Simulation summary

When a C atom (bonded to 3 H and O) of intact adsorbed MeOH on HfO2(001) (monoclinic, fluorinated, bridging F: 7.6 nm⁻²) (surface concentration Γ = 0.95 nm⁻²) is calculated with r²SCAN+rVV10 (remark: one of several forms of this termination; the surface is metastable, as it has a lower form), the smallest bond length d(C–H) is 1.08 Å, the largest bond length d(C–H) is 1.09 Å, the C–O bond length is 1.44 Å and the height relative to the topmost heavy atom of the surface before adsorption is 1.8 Å.

We ran r²SCAN+rVV10 on anatase TiO2 (112) (bulk I41/amd, free-standing slab, 10 cation layers) (uncovered surfaces) (remark: this method missed its lab check) and found that its percentage change from bulk in the separation of cation layers 1 and 2 (labelled from the surface inwards, mean of upper and lower faces) is -2.0 %, its percentage change from bulk in the separation of cation layers 2 and 3 (labelled from the surface inwards, mean of upper and lower faces) is -0.3 %, its percentage change from bulk in the separation of cation layers 3 and 4 (labelled from the surface inwards, mean of upper and lower faces) is -0.3 %, its percentage change from bulk in the separation of cation layers 4 and 5 (labelled from the surface inwards, mean of upper and lower faces) is -0.1 % and its percentage change from bulk in the separation of cation layers 5 and 6 (labelled from the surface inwards, mean of upper and lower faces) is -0.1 %.

We ran scalar-relativistic CCSD(T) on the Kr–Zr pair (neutral atoms, isolated) (lowest electronic state found, head-on collision, vs. center-of-mass energy) (remark: not checked against measurements) and found that its turning-point distance for a collision energy of 1000 eV is 0.634 Å and its turning-point distance for a collision energy of 3000 eV is 0.4547 Å.

When the etch step *Al + *OH + HF(g) + H2O(g) → *Al-F + H2O(g) + H2O(g) (HF turning OH into H2O, with H2O as the proton's relay) on amorphous Al2O3 with 7.2 OH per nm² (1.11 nm² cell) is calculated with r²SCAN+rVV10 (remark: not checked against measurements; one patch of a glass that a learned potential made; the surface is metastable, as it has a lower form), the E_coads of both molecules before reaction (negative if bound) is -1.66 eV, the E_rxn, isolated reactants to isolated products is -0.52 eV, the ΔE (separated reactants → separated products, best site) is -0.73 eV and the reaction energy from the separated reactants to the adsorbed products, before desorption is -1.67 eV.